compound & system & theory & remark & ¹⁷O quadrupolar coupling constant C_Q [MHz] & η (EFG) \\
\hline
amorphous InGaZnO₄ with a low mass density of 5.53 g cm⁻³ & O atom (bonded to 2 In and 2 Zn; to 2 In and 1 Zn without the defect; 3.68 Å from the defect) at interstitial H (charge -1; as a hydroxyl; nearest metals Ga at 2.3 Å, Zn at 2.4 Å, Zn at 2.7 Å, Ga at 2.8 Å and In at 2.9 Å) & r2SCAN & such values missed their lab check; a learned potential made the glass; metals trap two of the electrons, and in HSE06 such forms are almost never as stable as charge +1 & 1.80 & 0.83 \\